formula	symmetry	system	functional	remark	result
HfTiPt3	Cmcm	-	LDA	doubtful: it includes the strain energy of another functional's geometry	enthalpy of formation -1.02 eV per atom
Fe10O11	P-1	osmium substitutional on iron (site 3 of 5), 1 in 20	HSE06	not the ground state; doubtful: it includes the strain energy of another functional's geometry	substitution energy 3.66 eV
(101) Mg4AgGa5 surface	P4/mmm	8.9 Å film	r2SCAN	-	WF 3.92 eV
HfSnPtSe6	R3	2D sheet, 3 layers	optB86b-vdW	-	ionization potential (IP) 5.87 eV
CuFeCoGe2	Pmma	-	HSE06	-	B_0 189 GPa
ordered Rb2K4Sb0.5As0.5Bi	Imm2	-	MACE-MPA-0+D3(BJ) (machine-learned potential)	-	v_t (polycrystal) 1.327 km/s; Debye temperature from elastic constants 126.2 K
PdAuSn6Sb2	C2	-	PET-MAD-S 1.6 (machine-learned potential)	-	enthalpy of formation -0.04 eV per atom
RbAuS2O8	P-1	neutral oxygen vacancy (site 1 of 4), 36-atom cell, from the pure elements	r²SCAN+D4	-	defect formation enthalpy ΔH_f 1.49 eV
In2Se	-	(001) film, about 9 Å thick, with Tl for the outermost In	HSE06	-	DOS near E_F (about ±0.2 eV) 0.177 states/eV per atom
NbRh	P4/mmm	tungsten substitutional on niobium, 6.25% W	PBEsol+DMFT	-	maximum long-time d-shell magnetic moment in the paramagnetic phase 0.130 μB; largest instantaneous d-electron local moment 1.731 μB
(010) Ti3Ir2NiInAl2 surface	Amm2	18.7 Å film	r²SCAN+rVV10	-	DOS near E_F (about ±0.2 eV) 0.574 states/eV per atom
Lu2Te3	R-3	scandium substitutional on lutetium (site 2 of 3), 1 in 12	PBEsol	-	theoretical maximum gap around the Fermi energy 0.580 eV; theoretical E_LUMO − E_HOMO 0.580 eV